Computed values

tetragonal La<sub>2</sub>MnAlO<sub>6</sub> (space group P4/mmm)
functional: CHGNet 0.3.0 (machine-learned potential)
volume per atom: 11.7 Å³/atom